DFT results

PET-MAD-S 1.6+D3(BJ) (machine-learned potential) predicts that ruthenium monosilicide (RuSi) (P2₁3, no. 198) (in the unit cell of FeSi) has a lowest zone-center optical phonon frequency (negative if imaginary) of 212.4 cm⁻¹.